According to ωB97M-V//ωB97X-D3(BJ), the unimolecular decomposition of the free WFCl2 cation to Cl + WFCl⁺ (remark: not checked against measurements; a ground state's spin is unsure) has a dissociation energy D_0 of 4.21 eV.

According to ωB97M-V//ωB97X-D3(BJ), the gas-phase dissociation SiCl2(OEt)⁺ → SiCl(OEt) + Cl⁺ (remark: not checked against measurements) has a dissociation energy D_0 of 8.52 eV.

According to ωB97M-V//ωB97X-D3(BJ), the gas-phase dissociation Fe(OH)(Me-amd)⁺ → Fe(OH) + Me-amd⁺ (rearranged) (Me-amd: N,N'-dimethylacetamidinato) (remark: not checked against measurements; a ground state's spin is unsure) has a dissociation energy D_0 of 5.12 eV.

According to ωB97M-V//ωB97X-D3(BJ), SnF2Cl⁻(g) → SnF2(g) + Cl⁻(g) (remark: not checked against measurements) has a dissociation energy D_0 of 2.10 eV.

According to ωB97M-V//ωB97X-D3(BJ), the unimolecular decomposition POF⁻ → F + PO⁻ in vacuum (remark: not checked against measurements) has a dissociation energy D_0 of 5.31 eV.

At the ωB97M-V//ωB97X-D3(BJ) level, the gas-phase dissociation CH2NMe2⁻ → CH3N(CH)CH3 + H⁻ (parent molecule: dimethylaminomethyl radical) (remark: not checked against measurements; the ion is at best metastable) shows a dissociation energy D_0 of 1.88 eV.

At the ωB97M-V//ωB97X-D3(BJ) level, loss of F⁻ from gaseous ZrF⁻ leaving a neutral Zr atom (remark: not checked against measurements; an atom's spin-orbit lowering may be too small) shows a dissociation energy D_0 of 3.81 eV.

According to ωB97M-V//ωB97X-D3(BJ), the gas-phase dissociation AlMe(PH3)⁺ → AlMe + PH3⁺ (remark: not checked against measurements) has a dissociation energy D_0 of 3.19 eV.

At the ωB97M-V//ωB97X-D3(BJ) level, the gas-phase dissociation InEt⁻ → In⁻ + C2H5 (remark: not checked against measurements; an atom's spin-orbit lowering may be too small; more diffuse functions might bind the anion more) shows a dissociation energy D_0 of 1.85 eV.

At the ωB97M-V//ωB97X-D3(BJ) level, the gas-phase dissociation MoOCl(NEt2)⁺ → MoOCl⁺ + NEt2 (remark: not checked against measurements) shows a dissociation energy D_0 of 4.24 eV.

According to ωB97M-V//ωB97X-D3(BJ), OH⁻ loss from Mo(OH)3⁻ to form Mo(OH)2 in the gas phase (remark: not checked against measurements) has a dissociation energy D_0 of 3.47 eV.

At the ωB97M-V//ωB97X-D3(BJ) level, the gas-phase dissociation AlCl(OtBu)⁺ (rearranged) → Al(OtBu) + Cl⁺ (remark: not checked against measurements) shows a dissociation energy D_0 of 8.98 eV.

At the ωB97M-V//ωB97X-D3(BJ) level, MnO(OH)⁺ → OH⁺ + MnO (gas phase) (remark: not checked against measurements; spin-contaminated) shows a dissociation energy D_0 of 7.24 eV.

At the ωB97M-V//ωB97X-D3(BJ) level, the unimolecular decomposition of the free CF3OH cation to F + CF2OH⁺ (parent molecule: trifluoromethanol) (remark: not checked against measurements) shows a dissociation energy D_0 of 0.36 eV.

According to ωB97M-V//ωB97X-D3(BJ), the gas-phase dissociation Ru(NMe2)2⁻ → Ru(NMe2)⁻ + NMe2 (remark: not checked against measurements; a ground state's spin is unsure; spin-contaminated) has a dissociation energy D_0 of 3.08 eV.

At the ωB97M-V//ωB97X-D3(BJ) level, the gas-phase dissociation NbFCl4⁻ → NbFCl3⁻ + Cl (remark: not checked against measurements) shows a dissociation energy D_0 of 3.90 eV.

According to ωB97M-V//ωB97X-D3(BJ), the unimolecular decomposition AlHBr2⁻ → Br + AlHBr⁻ in vacuum (remark: not checked against measurements) has a dissociation energy D_0 of 3.54 eV.

According to ωB97M-V//ωB97X-D3(BJ), the gas-phase dissociation Ge(OH)(Me-amd)⁻ (rearranged) → Ge(Me-amd) + OH⁻ (Me-amd: N,N'-dimethylacetamidinato) (remark: not checked against measurements) has a dissociation energy D_0 of 2.47 eV.

According to ωB97M-V//ωB97X-D3(BJ), the gas-phase dissociation InCpCl2⁺ (rearranged) → InCl2 + Cp⁺ (remark: not checked against measurements) has a dissociation energy D_0 of 2.09 eV.

At the ωB97M-V//ωB97X-D3(BJ) level, the gas-phase dissociation CuH⁺ → Cu + H⁺ (remark: not checked against measurements) shows a dissociation energy D_0 of 6.84 eV.

At the ωB97M-V//ωB97X-D3(BJ) level, the gas-phase dissociation SiF2(NEtMe)⁻ → SiF2 + NEtMe⁻ (remark: not checked against measurements) shows a dissociation energy D_0 of 3.16 eV.

At the ωB97M-V//ωB97X-D3(BJ) level, the gas-phase dissociation Mo(EtCp)(CO)(NO)⁺ → Mo(EtCp)(NO)⁺ + CO (remark: not checked against measurements; the double hybrid and the other functionals disagree; spin-contaminated) shows a dissociation energy D_0 of 1.47 eV.

At the ωB97M-V//ωB97X-D3(BJ) level, the unimolecular decomposition SiH2F⁻ → F + SiH2⁻ in vacuum (remark: not checked against measurements) shows a dissociation energy D_0 of 5.82 eV.

According to ωB97M-V//ωB97X-D3(BJ), the gas-phase dissociation In(NEtMe)3⁻ → In(NEtMe)2 + NEtMe⁻ (remark: not checked against measurements) has a dissociation energy D_0 of 2.64 eV.

At the ωB97M-V//ωB97X-D3(BJ) level, the gas-phase dissociation C3H6⁺ → CH3CCH2 + H⁺ (parent molecule: propene) (remark: not checked against measurements) shows a dissociation energy D_0 of 8.57 eV.

At the ωB97M-V//ωB97X-D3(BJ) level, the gas-phase dissociation ClNO⁺ (in loosely held pieces) → NCl + O⁺ (remark: not checked against measurements) shows a dissociation energy D_0 of 8.53 eV.

At the ωB97M-V//ωB97X-D3(BJ) level, the reaction CHFI2⁺(g, rearranged) → CHI2⁺(g) + F(g) (remark: not checked against measurements) shows a dissociation energy D_0 of 2.99 eV.

At the ωB97M-V//ωB97X-D3(BJ) level, loss of H⁻ from gaseous SnH⁻ leaving a neutral Sn atom (remark: not checked against measurements; an atom's spin-orbit lowering may be too small) shows a dissociation energy D_0 of 2.87 eV.

At the ωB97M-V//ωB97X-D3(BJ) level, the gas-phase dissociation Ti(NEtMe)4⁺ → Ti(NEtMe)3⁺ (rearranged) + NEtMe (remark: not checked against measurements) shows a dissociation energy D_0 of 1.98 eV.

At the ωB97M-V//ωB97X-D3(BJ) level, the gas-phase dissociation Ir(Me-amd)(C2H4)2⁺ → Ir(Me-amd)(C2H4)⁺ + C2H4 (Me-amd: N,N'-dimethylacetamidinato) (remark: not checked against measurements) shows a dissociation energy D_0 of 1.69 eV.

According to ωB97M-V//ωB97X-D3(BJ), the gas-phase dissociation GeCl3(O2CH)⁺ → GeCl3⁺ + O2CH (remark: not checked against measurements) has a dissociation energy D_0 of 1.86 eV.

At the ωB97M-V//ωB97X-D3(BJ) level, AlF2(NH2)⁻(g) → AlF(NH2)(g) + F⁻(g) (remark: not checked against measurements) shows a dissociation energy D_0 of 3.68 eV.